When As2 Cd2 Sr1 (P-3m1, #164) is calculated with PBEsol, the elastic modulus C33 is 84.26 GPa, the elastic modulus C44 is 26.02 GPa, the Voigt-Reuss-Hill Poisson ratio ν_VRH is 0.259, the longitudinal sound velocity vl (polycrystalline) is 3.920 km s⁻¹, the polycrystalline shear wave velocity is 2.235 km s⁻¹ and the elastic-constant Debye temperature TD is 252.5 K.